First-principles data

ordered Ga0.8In0.2As in R3m; PET-OMAD-S (machine-learned potential); isotropic shear modulus μ (Hill approximation) 32.83 GPa; isotropic Young's modulus in the Voigt–Reuss–Hill (VRH) scheme 83.34 GPa; elastic constant C11 109.2 GPa; elastic constant C12 37.49 GPa; elastic constant C13 31.47 GPa; elastic constant C33 122.6 GPa